r2SCAN+rVV10 run on HfS2 on PtSe2 finished: E_bind = 14.2 meV/Å², interlayer distance = 3.39 angstrom, dipole-induced potential step at the interface = 0.0455 eV
r2SCAN+rVV10 run on tetragonal SnO(001)/cubic Si(100) junction finished: shortest interfacial contact distance = 2.57 angstrom, interfacial dipole shift = -0.866 eV
r2SCAN+rVV10 run on Pnma Cr3C2(100) on P63/mmc MoSe2(0001) (remark: this method failed a lab check: work of separation) finished: interface separation energy = 1.43 J m⁻²
r2SCAN+rVV10 run on monoclinic In2Ge2O7(010)/cubic Xe(111) junction finished: interface separation energy = 0.237 J m⁻², shortest interfacial contact distance = 3.23 angstrom, interfacial dipole shift = 0.543 eV
r2SCAN+rVV10 with HSE06 band edges run on tetragonal SrNb4O6(001)/rhombohedral KNdTe2(10-14) interface (remark: this method failed a lab check: a barrier's change between two metals on one substrate; 4f levels left out) finished: n-SBH = 0.952 eV, p-SBH = 0.637 eV
r2SCAN+rVV10 run on cubic TaC(100)/cubic AlSb(100) junction (remark: this method failed a lab check: work of separation) finished: interface separation energy = 1.40 J m⁻²
r2SCAN+rVV10 run on cubic LaPd3(100)/cubic PbSe(100) junction finished: shortest interfacial contact distance = 2.72 angstrom, interfacial dipole shift = 0.557 eV
r2SCAN+rVV10 run on rhombohedral SnSb2Te4(0001)/hexagonal AlN(11-20) junction finished: interface separation energy = 0.478 J m⁻², shortest interfacial contact distance = 2.86 angstrom, interfacial dipole shift = -0.471 eV
r2SCAN+rVV10 with HSE06 band edges run on monoclinic As2Te3(100)/cubic MgO(100) stack finished: hole barrier from As2Te3 into MgO = 1.52 eV, electron barrier from MgO into As2Te3 = -4.51 eV
r2SCAN+rVV10 run on Pm-3m ScPt(110) on Fd-3m CoAl2O4(110) (remark: this method failed a lab check: work of separation) finished: interface separation energy = 1.97 J m⁻²
r2SCAN+rVV10 with HSE06 band edges run on trigonal GaPO4(0001)/cubic K2SiF6(111) stack finished: hole barrier from GaPO4 into K2SiF6 = 2.08 eV, electron barrier from K2SiF6 into GaPO4 = -1.41 eV
r2SCAN+rVV10 with HSE06 band edges run on cubic Pt(100)/tetragonal Ba2OTe(001) interface (remark: this method failed a lab check: a barrier's change between two metals on one substrate) finished: n-SBH = 0.228 eV, p-SBH = 2.19 eV
r2SCAN+rVV10 run on trigonal AgScSe2(10-12)/tetragonal OsAl2(110) junction finished: interface separation energy = 1.53 J m⁻², shortest interfacial contact distance = 2.57 angstrom, interfacial dipole shift = 0.0735 eV
HSE06 + SOC run on junction between Ga0.75In0.25Sb and Ga0.875Al0.125Sb, pseudomorphic on In0.9375Ga0.0625As(001) finished: electron barrier from Ga0.75In0.25Sb into Ga0.875Al0.125Sb = 0.189 eV, hole barrier from Ga0.75In0.25Sb into Ga0.875Al0.125Sb = 0.136 eV, calculated Eg(In0.25Ga0.75Sb) = 0.426 eV, calculated Eg(Al0.125Ga0.875Sb) = 0.750 eV
r2SCAN+rVV10 run on Ia-3 La2O3(110) on Pm-3m TlCl(110) finished: interface separation energy = 0.772 J m⁻², shortest interfacial contact distance = 2.38 angstrom, interfacial dipole shift = -1.55 eV
r2SCAN+rVV10 run on TiSi2(111) [Fddd]/cubic MgO(100) junction finished: shortest interfacial contact distance = 1.81 angstrom, interfacial dipole shift = 1.59 eV
r2SCAN+rVV10 run on I4/mmm In(101) on C2/m TaAs2(10-1), fit 2 finished: interface separation energy = 1.18 J m⁻², shortest interfacial contact distance = 2.78 angstrom, CPD = -1.12 eV
r2SCAN+rVV10 with HSE06 band edges run on P4/nmm CaHI(001) on I-4 Cu2ZnSnS4(001) finished: hole barrier from CaHI into Cu2ZnSnS4 = -1.44 eV, electron barrier from Cu2ZnSnS4 into CaHI = 1.15 eV
r2SCAN+rVV10 run on cubic YPd3(110)/orthorhombic HfGe2(021) junction finished: interface separation energy = 3.21 J m⁻², shortest interfacial contact distance = 2.41 angstrom, CPD = -0.201 eV
r2SCAN+rVV10 run on orthorhombic Nb2B3(010)/tetragonal MnF2(100) junction finished: shortest interfacial contact distance = 2.09 angstrom, interfacial dipole shift = -1.04 eV
r2SCAN+rVV10 run on cubic Au(100)/cubic BaSnO3(100) junction (remark: this method failed a lab check: work of separation) finished: interface separation energy = 1.17 J m⁻²
r2SCAN with hybrid band edges run on a-Sc0.6Al0.4O0.91N0.39 on GaN (remark: a learned potential made the glass; this method failed a lab check: barrier for electrons) finished: conduction band discontinuity (Sc0.6Al0.4O0.91N0.39 relative to GaN) = 1.58 eV
a dielectric-dependent hybrid + SOC run on junction between KNb0.5Ta0.5O3 and Y0.5La0.5ScO3, pseudomorphic on KNbO3(001) finished: hole barrier from KNb0.5Ta0.5O3 into Y0.5La0.5ScO3 = 0.0602 eV, calculated Eg(KTa0.5Nb0.5O3) = 3.28 eV, calculated Eg(La0.5Y0.5ScO3) = 6.31 eV
r2SCAN+rVV10 run on Fm-3m Rb2PbCl6(111) on I4/mcm CsN3(101) finished: interface separation energy = 0.243 J m⁻², shortest interfacial contact distance = 2.92 angstrom, interfacial dipole shift = 1.06 eV
r2SCAN+rVV10 run on hexagonal Zr(10-10)/hexagonal Pd2Si(10-10) junction, lattice match 4 finished: interface separation energy = 4.09 J m⁻², shortest interfacial contact distance = 2.58 angstrom, CPD = -0.802 eV
r2SCAN+rVV10 run on Fd-3m Si(100) on P212121 BeO2H2(011) finished: interface separation energy = 0.958 J m⁻², shortest interfacial contact distance = 1.74 angstrom, interfacial dipole shift = 1.63 eV
r2SCAN+rVV10 with HSE06 band edges run on cubic BaMoO3(100)/cubic Si(100) interface, lattice match 3 (remark: this method failed a lab check: a barrier's change between two metals on one substrate) finished: n-SBH = 0.577 eV, p-SBH = 0.539 eV
r2SCAN+rVV10 run on hexagonal Be(0001)/cubic HfN(100) junction, lattice match 2 finished: interface separation energy = 2.68 J m⁻², shortest interfacial contact distance = 1.82 angstrom, CPD = 3.27 eV
r2SCAN run on KBiF4 [P4/mmm] finished: cell volume per atom = 16.4 Å³/atom
r2SCAN+rVV10 with HSE06 band edges run on 1L-WSe2/Zn(0001) interface (remark: this method failed a lab check: a barrier's change between two contacts, against spectra) finished: n-SBH = 0.767 eV, p-SBH = 0.982 eV
r2SCAN run on tetragonal Th2Si (thorium silicide) [I4/mcm] finished: formation enthalpy = -0.55 eV per atom
r2SCAN+rVV10 with HSE06 band edges run on monolayer HfS2 on Ti(10-11) (remark: the sheet didn't stay whole; this method failed a lab check: a barrier's change between two contacts, against spectra) finished: n-SBH = 0.515 eV, p-SBH = 1.54 eV